At the DD-RSH-CAM level, a vanadium-for-Al substitution in wurtzite aluminum nitride (P63mc) (1-in-36 replacement) shows a theoretical E_LUMO − E_HOMO of 6.011 eV, a net magnetic moment of the simulation cell (spin only) of 2 μ_B and a largest on-site spin moment of 1.886 μ_B.

At the hybrid DFT (HSE06) level, a Cd-for-In substitution (Cd_In) in InGa2N3 (Pmn21) (1-in-4 replacement) shows a theoretical E_LUMO − E_HOMO of 0.000 eV.

According to hybrid DFT (HSE06), Sr3IrO6 (R-3) (remark: not the ground state; doubtful: two programs disagree under PBEsol) has a theoretical E_LUMO − E_HOMO of 1.980 eV and a largest on-site spin moment of 1.493 μ_B.

At the hybrid DFT (HSE06) level, a Sn-for-P substitution (Sn_P) (site 1 of 2) in CaP (calcium monophosphide) (P-62m) (1-in-18 replacement) (remark: doubtful: the run may have ended in a false, metastable or unconverged electronic or spin state) shows a theoretical E_LUMO − E_HOMO of 0.000 eV, a net magnetic moment of the simulation cell (spin only) of 0.500 μ_B and a largest on-site spin moment of 0.080 μ_B.

According to DFT (LDA), a Mg-for-Li substitution (Mg_Li) in Li2BaAs2 (I4/mmm) (1-in-18 replacement) has a theoretical E_LUMO − E_HOMO of 0.000 eV.

According to DD-r2SCANH, a neutral O-site vacancy (V_O) (site 1 of 2) in LiFeTi2O6 (R3) (periodic cell with 40 atoms) (remark: not the ground state) has a theoretical E_LUMO − E_HOMO of 1.320 eV, a net magnetic moment of the simulation cell (spin only) of 18 μ_B and a largest on-site spin moment of 4.138 μ_B.

According to HISS, a neutral Ta-on-Co antisite in a sheet of PdCo2Ta4Se12 (38-atom cell) (remark: doubtful: the moment doesn't fit the electron count, so bands are partly filled on this k-mesh) has a theoretical E_LUMO − E_HOMO of 0.000 eV, a net magnetic moment of the simulation cell (spin only) of 1 μ_B and a largest on-site spin moment of 0.852 μ_B.

At the hybrid DFT (HSE06) level, a Ge-for-P substitution (Ge_P) (next to 2 Al and 2 B) in GaAl3B2P6 (C2) (1-in-18 replacement) shows a theoretical E_LUMO − E_HOMO of 0.429 eV, a net magnetic moment of the simulation cell (spin only) of 1 μ_B and a largest on-site spin moment of 0.153 μ_B.

At the hybrid DFT (HSE06) level, a neutral Se-on-Sn antisite defect (Se_Sn) (site 1 of 3) in Sn3Ge5Se2Te6 (Cm) (periodic cell with 48 atoms) shows a theoretical E_LUMO − E_HOMO of 0.069 eV.

At the B1WC level, Ga7AlN6P2 (Pm) (remark: doubtful: the run may have ended in a false, metastable or unconverged electronic or spin state) shows a theoretical E_LUMO − E_HOMO of 0.100 eV.

According to SCAN, Be substituting for B (site 3 of 4) in Ga2B4As3Sb3 (P3m1) (1 in 12) has a theoretical E_LUMO − E_HOMO of 0.000 eV.

According to HISS, a neutral Te-on-Sb antisite (next to 2 Se and 4 Te) in a sheet of Sb2SeTe2 (20-atom cell) has a theoretical E_LUMO − E_HOMO of 0.000 eV and a largest on-site spin moment of 0.316 μ_B.

According to HSE06+SOC, a neutral Br-site vacancy (V_Br) (site 3 of 3) in NbSeBr3 (P2/c) (periodic cell with 40 atoms) has a theoretical E_LUMO − E_HOMO of 1.378 eV, a net magnetic moment of the simulation cell (spin only) of 0.999 μ_B, a largest on-site spin moment of 0.889 μ_B and a magnitude of the largest atomic orbital magnetic moment of 0.033 μ_B.

At the DFT-PBEsol level, a Te-for-As substitution (Te_As) in In4PAsSb2 (P3m1) (1-in-4 replacement) shows a theoretical E_LUMO − E_HOMO of 0.000 eV.

According to DD-PBE0, ZnVO3 (Cmcm) has a theoretical E_LUMO − E_HOMO of 4.067 eV and a largest on-site spin moment of 1.021 μ_B.

According to AM05, C substituting for N (site 5 of 7) in Al3B4N7 (R3m) (14.3% C) has a theoretical E_LUMO − E_HOMO of 0.000 eV.

According to vdW-DF3-opt1, ZrTi2H4 (Fd-3m) has a theoretical E_LUMO − E_HOMO of 0.000 eV.

At the DD-RSH-CAM level, a neutral H-site vacancy (V_H) in Fr2PtH4 (I4/mmm) (periodic cell with 28 atoms) shows a theoretical E_LUMO − E_HOMO of 2.440 eV, a net magnetic moment of the simulation cell (spin only) of 1 μ_B and a largest on-site spin moment of 0.146 μ_B.

At the optB86b-vdW level, Zn substituting for Ga in chalcopyrite CuGaS2 (I-42d) (1 in 8) shows a theoretical E_LUMO − E_HOMO of 0.000 eV.

According to hybrid DFT (HSE06), an In-for-Ge substitution (In_Ge) (site 2 of 2) in Ge2Sb4S3Te5 (Cm) (1-in-6 replacement) has a theoretical E_LUMO − E_HOMO of 0.000 eV.

According to N12, a neutral In self-interstitial (In_i) in InB4PSb4 (I-4) (periodic cell with 30 atoms) has a theoretical E_LUMO − E_HOMO of 0.000 eV.

According to DFT-PBEsol, a neutral Cu-site vacancy (V_Cu) in TaRhCuGa (F-43m) (periodic cell with 32 atoms) has a theoretical E_LUMO − E_HOMO of 0.000 eV.

According to DFT-PBEsol, GaAl2N2P (P1) has a theoretical E_LUMO − E_HOMO of 0.000 eV.

According to hybrid DFT (HSE06), As substituting for S (site 2 of 2) in CdHg3S2Te2 (R3m) (25% As) has a theoretical E_LUMO − E_HOMO of 0.000 eV.

According to r2SCAN+rVV10, a neutral Sn-site vacancy (V_Sn) (site 1 of 2) in HfSn2PtS8 (P3m1) (periodic cell with 36 atoms) has a theoretical E_LUMO − E_HOMO of 0.151 eV.

At the hybrid DFT (HSE06) level, a neutral Sb-site vacancy (V_Sb) (next to 3 Al and 1 Ga) in Ga2AlSb3 (P63mc) (periodic cell with 36 atoms) shows a theoretical E_LUMO − E_HOMO of 0.000 eV and a largest on-site spin moment of 0.211 μ_B.

According to DSH, AuPO4 (gold(III) phosphate) (C2/c) has a theoretical E_LUMO − E_HOMO of 5.247 eV.

According to hybrid DFT (HSE06), a Cl-for-Se substitution (Cl_Se) (next to 1 Pb and 5 Sn) in PbSnSe2 (P4/nmm) (dopant: Cl, 6.25%) has a theoretical E_LUMO − E_HOMO of 0.000 eV.

According to hybrid DFT (HSE06), a Se-for-I substitution (Se_I) (next to 2 Ga, 3 K and 1 Na) in K2NaGaI4 (P2/m) (dopant: Se, 25%) has a theoretical E_LUMO − E_HOMO of 0.000 eV.

At the r2SCAN+D3(BJ) level, a neutral Te-site vacancy (V_Te) (6-fold site) in Bi2Sb2Se3Te3 (C2/m) (periodic cell with 30 atoms) shows a theoretical E_LUMO − E_HOMO of 0.000 eV.

According to hybrid DFT (HSE06), a Si-for-Al substitution (Si_Al) (site 2 of 3) in In4Al3P3As4 (Cm) (1-in-9 replacement) has a theoretical E_LUMO − E_HOMO of 0.000 eV.

At the r2SCAN+rVV10 level, a Ni-for-Ga substitution (Ni_Ga) in InGa2AlSb4 (P-42m) (1-in-8 replacement) shows a theoretical E_LUMO − E_HOMO of 0.000 eV.